Computed values

Q: What does HSE06 give for tin(IV) sulfate (P2_1/c)?
A: The calculated band gap is 4.91 eV.

Q: What does HSE06 give for CsRbGa2Cl8 (R-3)?
A: The calculated band gap is 6.21 eV.

Q: What does HSE06 give for Rb2PbMnCl6 (Fm-3m)?
A: The calculated band gap is 4.01 eV.

Q: What does HSE06 give for Rb4Ce3YS8 (R-3m)?
A: The calculated band gap is 2.95 eV.

Task: estimate the HSE06 result for Rb3HBrCl (P21/m).
Answer: calculated band gap 4.38 eV

Q: What does HSE06 give for Ba7Ta3O15 (P1)?
A: The calculated band gap is 2.07 eV.

Task: estimate the HSE06 result for Cs2AcPu2O7 (P1).
Answer: calculated band gap 2.31 eV

Task: estimate the HSE06 result for NaTiVCl6 (C2/c).
Answer: calculated band gap 2.24 eV

Task: estimate the r2SCAN result for Sc6Ni13Ga4 (Im-3m).
Answer: calculated band gap 0.00 eV

Q: What does HSE06 give for C12H18CdN2O6 (C2/c)?
A: The calculated band gap is 4.04 eV.

Task: estimate the HSE06 result for C7H8N2OS2 (P-1).
Answer: calculated band gap 2.59 eV

Task: estimate the r2SCAN result for Mg3Rh2AgIn3 (P-62m).
Answer: calculated band gap 0.00 eV

Q: What does r2SCAN give for Ba3ZnIn (P2_1/c)?
A: The calculated band gap is 0.00 eV.

Task: estimate the HSE06 result for (NH4)2SnCl6 (Fm-3m).
Answer: calculated band gap 3.87 eV

Task: estimate the HSE06 result for Ba3Fe2RhO9 (P63mc).
Answer: calculated band gap 1.01 eV

Q: What does HSE06 give for AgSeBr4 (C2/c)?
A: The calculated band gap is 0.52 eV.

Task: estimate the HSE06 result for Ni2SbSe2 (P6_3/mmc).
Answer: calculated band gap 0.00 eV

Task: estimate the r2SCAN result for Ta4Ir5 (I4/mmm).
Answer: calculated band gap 0.00 eV

Q: What does HSE06 give for Cs3Ag2HgCl9 (P-3m1)?
A: The calculated band gap is 0.00 eV.

Task: estimate the HSE06 result for Cs2Sc2Sb2S (I4/mmm).
Answer: calculated band gap 0.00 eV

Task: estimate the HSE06 result for GdAuTe2 (P-42_1m).
Answer: calculated band gap 0.87 eV

Q: What does HSE06 give for KNF5 (C2/m)?
A: The calculated band gap is 4.40 eV.

Q: What does HSE06 give for Mo2Sb2O11 (R-3m)?
A: The calculated band gap is 3.85 eV.

Q: What does r2SCAN give for ZrNi12Al3 (P4/mmm)?
A: The calculated band gap is 0.00 eV.